h-BN (#194), $\mathrm{B_{N}}$–$\mathrm{H_{i}}$ complex, at the measured lattice, charge +1, atom: B with 1 H at 1.29 Å, 2 N at 1.40 Å and 1 B at 1.84 Å, bonded to the defect's own B
functional: r2SCAN
ground-state q$_{Bader}$(B): 2.10 e
Δq$_{Bader}$(B) relative to the pristine bulk: -0.12 e